Computed values

Compound & Space group & System & Functional & Remark & Result \\
\hline
ZrSn$_{3}$Se$_{8}$ & P2/m & 2D slab, 1 layer thick & HSE06+D3 & - & cleavage energy E$_{cl}$ 0.21 J/m² \\
ThOPo & P4/nmm & 2D slab, 2 ML & LDA & - & ionisation energy 5.19 eV \\
Pd$_{3}$SbO$_{8}$ & R$\bar{3}$m & $\mathrm{Sb_{Pd}}^{0}$, simulation box of 24 atoms & HSE06 & - & electronic density of states near the Fermi level (within about 0.4 eV) 0.283 states/eV per atom \\
MgHf2C & P63/mmc & Cd substituting for Mg, 1 in 8 & r2SCAN & - & lattice constant a 3.277 Å; lattice parameter c 15.59 Å; average distance from the impurity site to the 12 nearest atoms 3.262 Å; ΔV$_{atom}$/V$_{atom}$ -0.557 % \\
(10$\bar{1}$0)-oriented TaWGe surface & P$\bar{6}$2m & film thickness 18.3 Å & optB88-vdW & doubtful: it includes the strain energy of another functional's geometry & specific surface energy 2.42 J/m² \\
(010)-oriented InGa$_{2}$P$_{2}$Sb surface & Imm2 & film thickness 10.3 Å & optB88-vdW & - & ionisation energy 4.44 eV \\
BaZn$_{3}$Al$_{4}$ & P4/mmm & - & HSE06 & doubtful & electronic density of states near the Fermi level (within about 0.4 eV) 0.284 states/eV per atom \\
V$_{8}$Ni & I4/mmm & - & PBEsol & - & lowest optical phonon frequency at Γ (imaginary shown as negative) 168.3 cm⁻¹ \\